PBE0-D3(BJ)//ωB97X-D3(BJ) run on gas-phase dissociative electron attachment e⁻ + SiPh(OMe) → SiPh + OCH3⁻ (remark: not checked against measurements) finished: thermochemical reaction threshold ΔE(0 K) = 3.05 eV
CCSD(T)//ωB97X-D3(BJ) run on gas-phase dissociative electron attachment e⁻ + HfCl(OMe)2 → Hf(OMe)2 + Cl⁻ (remark: not checked against measurements) finished: thermochemical reaction threshold ΔE(0 K) = 1.44 eV
CCSD(T)//ωB97X-D3(BJ) run on gas-phase dissociative electron attachment e⁻ + WO(OMe)2 → W(OMe)2⁻ + O (remark: not checked against measurements) finished: thermochemical reaction threshold ΔE(0 K) = 7.39 eV
ωB97M-V//ωB97X-D3(BJ) run on loss of Cl⁻ from MoClI on gas-phase electron attachment to leave neutral MoI (remark: not checked against measurements) finished: thermochemical reaction threshold ΔE(0 K) = 0.25 eV
r2SCAN-D4//ωB97X-D3(BJ) run on gas-phase ion-pair formation e⁻ + ZrCpF3 → ZrCpF2⁺ + F⁻ + e⁻ (remark: not checked against measurements) finished: thermochemical reaction threshold ΔE(0 K) = 9.95 eV
r2SCAN-D4//ωB97X-D3(BJ) run on gas-phase dissociative electron attachment e⁻ + SiF2(OSiMe3) → SiF2 + OSiMe3⁻ (remark: not checked against measurements) finished: thermochemical reaction threshold ΔE(0 K) = 1.08 eV
B2GP-PLYP-D3(BJ)//ωB97X-D3(BJ) run on the gas-phase dissociative ionization e⁻ + ZnEt2(NMe3) → ZnEt(NMe3) + C2H5⁺ + 2 e⁻ (remark: not checked against measurements) finished: thermochemical reaction threshold ΔE(0 K) = 10.92 eV
B2GP-PLYP-D3(BJ)//ωB97X-D3(BJ) run on the gas-phase dissociative electron attachment e⁻ + LaO(OH) → La(OH)⁻ + O (remark: not checked against measurements; spin-contaminated) finished: thermochemical reaction threshold ΔE(0 K) = 6.76 eV
B2GP-PLYP-D3(BJ)//ωB97X-D3(BJ) run on the gas-phase ion-pair formation e⁻ + Ni(CO)3(thf) → Ni(CO)2(thf)⁻ (as loosely held pieces) + CO⁺ + e⁻, thf: tetrahydrofuran (remark: not checked against measurements; the double hybrid and the other functionals disagree; spin-contaminated) finished: thermochemical reaction threshold ΔE(0 K) = 17.55 eV
CCSD(T)//ωB97X-D3(BJ) run on loss of O⁻ from BO(OH) on gas-phase electron attachment to leave neutral B(OH) (remark: not checked against measurements) finished: thermochemical reaction threshold ΔE(0 K) = 6.18 eV
ωB97M-V//ωB97X-D3(BJ) run on gas-phase dissociative electron attachment e⁻ + MoCpH2 → MoH2⁻ + Cp (remark: not checked against measurements) finished: thermochemical reaction threshold ΔE(0 K) = 2.48 eV
B2GP-PLYP-D3(BJ)//ωB97X-D3(BJ) run on gas-phase DEA reaction GeClI3 + e⁻ → GeClI2⁻ + I (remark: not checked against measurements) finished: thermochemical reaction threshold ΔE(0 K) = -1.33 eV